First-principles data

Q: What does r2SCAN give for a monolayer of SnS-type SiGeTe₂ whose upper sublayer holds Si and Te and whose lower sublayer holds Ge and Te (optimized after seeding polar displacements) (remark: not checked against measurements; the polarization's branch is taken from another method; another form is lower than the polar one)?
A: The 2D in-plane polarisation is 444 pC/m and the cation effective charge over the full polar displacement is 6.3 e.

Task: estimate the r²SCAN+rVV10 result for monolayer SiSe (SnS type) (optimized after seeding polar displacements) (remark: not checked against measurements; the polarization's branch is taken from another method; another form is lower than the polar one).
Answer: 2D in-plane polarisation 600 pC/m and cation effective charge over the full polar displacement 4.3 e